Calculated properties

DFT (PBE) gives CuAl3 [C2/m] a density of states within about 0.2 eV of the Fermi energy of 0.345 states/eV per atom and an average vF of 11.14 10⁵ m/s. DFT-LDA gives a (110) film of GaSb (about 9 Å thick, with N for the outermost Sb) a density of states within about 0.2 eV of the Fermi energy of 0.639 states/eV per atom. DFT (PBE) predicts that the (100) facet of MoWN2 [Imm2] (t_film = 4.3 Å) has a density of states within about 0.2 eV of the Fermi energy of 0.649 states/eV per atom. DFT (PBE) gives a (010) thin film of WGeSi (t_film ≈ 8 Å, surface ∥ parent {001}_tet) a density of states within about 0.2 eV of the Fermi energy of 0.601 states/eV per atom. AM05 gives the (11-20) surface of NbMoN2 [P-6m2] (8.9 Å film) a density of states within about 0.2 eV of the Fermi energy of 0.436 states/eV per atom. DFT (PBEsol) predicts that the (100) facet of D023 zirconium trialuminide [I4/mmm] (t_film = 4.0 Å) has a density of states within about 0.2 eV of the Fermi energy of 0.695 states/eV per atom. DFT (PBE) predicts that the (001) surface of TaNi2 [I4/mmm] (15.6 Å film) has a density of states within about 0.2 eV of the Fermi energy of 0.563 states/eV per atom. r2SCAN meta-GGA predicts that the (0001) facet of C40 Sn2Hf (t_film = 12.6 Å) has a density of states within about 0.2 eV of the Fermi energy of 0.494 states/eV per atom. r²SCAN+rVV10 predicts that IrCoGeSi [P21] has a density of states within about 0.2 eV of the Fermi energy of 0.311 states/eV per atom. DFT (PBEsol) gives the (0001) facet of hcp ruthenium metal [P63/mmc] (t_film = 8.5 Å) a density of states within about 0.2 eV of the Fermi energy of 1.204 states/eV per atom. DFT (PBEsol) gives the (010) facet of titanium digermanide (TiGe2) [Immm] (t_film = 3.5 Å) (remark: doubtful) a density of states within about 0.2 eV of the Fermi energy of 0.251 states/eV per atom. DFT (PBE) predicts that the (001) facet of Hf4ScN5 [I4/m] (t_film = 6.8 Å) has a density of states within about 0.2 eV of the Fermi energy of 0.317 states/eV per atom. DFT (PBE) gives the (11-20) surface of CoPd [P-6m2] (6.6 Å film) a density of states within about 0.2 eV of the Fermi energy of 1.282 states/eV per atom, a spin polarisation near the Fermi level of -73.99 % and a largest on-site spin moment of 2.029 μB. DFT (PBE) predicts that RuMo2TiN2 [Imm2] has a density of states within about 0.2 eV of the Fermi energy of 0.539 states/eV per atom. revPBE gives the (100) facet of Fe2BaPAs [I4mm] (t_film = 7.7 Å) (remark: doubtful) a density of states within about 0.2 eV of the Fermi energy of 1.400 states/eV per atom. DFT (PBEsol) gives the (111) facet of platinum (Pt) [Fm-3m] (t_film = 16.0 Å) a density of states within about 0.2 eV of the Fermi energy of 1.966 states/eV per atom. DFT (PBE) gives the (001) facet of Al4Ni3 [C2/m] (t_film = 9.0 Å) a density of states within about 0.2 eV of the Fermi energy of 0.561 states/eV per atom. DFT (PBE) gives FeMnV2 [P4/mmm] a density of states within about 0.2 eV of the Fermi energy of 0.896 states/eV per atom, an average vF of 2.610 10⁵ m/s, a spin polarisation near the Fermi level of 47.54 % and a largest on-site spin moment of 0.753 μB. r²SCAN+D3(BJ) predicts that the (001) facet of indium metal (In) [I4/mmm] (t_film = 11.2 Å) (remark: doubtful) has a density of states within about 0.2 eV of the Fermi energy of 0.478 states/eV per atom. DFT-LDA predicts that a two-dimensional (2D) nanosheet of V2Mo2Se3Te5 [Pm] (layer count 2) has a density of states within about 0.2 eV of the Fermi energy of 0.505 states/eV per atom. DFT (PBEsol) predicts that the (100) facet of CuZrSiP [P4/nmm] (t_film = 3.6 Å) has a density of states within about 0.2 eV of the Fermi energy of 0.410 states/eV per atom. DFT (PBEsol) gives the (110) facet of Al2CoRu [Fm-3m] (t_film = 4.1 Å) a density of states within about 0.2 eV of the Fermi energy of 1.304 states/eV per atom, a spin polarisation near the Fermi level of -58.43 % and a largest on-site spin moment of 1.001 μB. DFT (PBE) predicts that the (11-20) facet of BiPd2Sb [P-6m2] (t_film = 10.5 Å) has a density of states within about 0.2 eV of the Fermi energy of 0.525 states/eV per atom. DFT-LDA gives a sheet of TaSSe [P63mc] (2 layers) a density of states within about 0.2 eV of the Fermi energy of 0.783 states/eV per atom. DFT-LDA gives L11 NiCu (remark: doubtful) a density of states within about 0.2 eV of the Fermi energy of 0.806 states/eV per atom. DFT (PBE) predicts that the (110) facet of CdCo2Si [P4/mmm] (t_film = 5.9 Å) has a density of states within about 0.2 eV of the Fermi energy of 1.209 states/eV per atom. DFT (PBE) predicts that the (11-20) surface of Ti2NBr [P-6m2] (7.7 Å film) has a density of states within about 0.2 eV of the Fermi energy of 0.829 states/eV per atom. PBE+D3(BJ) gives a two-dimensional (2D) nanosheet of ReMoS4 [Pmmn] (1 monolayer) a density of states within about 0.2 eV of the Fermi energy of 0.505 states/eV per atom. PBE+SOC predicts that the (001) facet of B20 BeAu (t_film = 4.7 Å) has a density of states within about 0.2 eV of the Fermi energy of 0.389 states/eV per atom. DFT (PBEsol) gives the (11-20) surface of CoAl [R-3m] (6.8 Å film) a density of states within about 0.2 eV of the Fermi energy of 1.057 states/eV per atom, a spin polarisation near the Fermi level of -42.69 % and a largest on-site spin moment of 1.072 μB. AM05 gives the (010) facet of FeCrTe2 [Imm2] (t_film = 5.7 Å) a density of states within about 0.2 eV of the Fermi energy of 0.706 states/eV per atom, a spin polarisation near the Fermi level of 4.37 % and a largest on-site spin moment of 4.214 μB. optB86b-vdW predicts that PaSO [F-43m] has a density of states within about 0.2 eV of the Fermi energy of 1.467 states/eV per atom and an average vF of 1.333 10⁵ m/s.